{"compound": "MnLi2I6", "space_group": "R-3, #148", "method": "r²SCAN+rVV10", "E_f [eV per atom]": -0.8}